{"formula": "CsBeBr₂Cl", "sg": "No. 36", "xc": "HSE06", "remark": "doubtful: it includes the strain energy of another functional's geometry", "energy of mixing from CsBeCl3 and CsBeBr3 in the Cmc21 structure [meV/atom]": 0.429}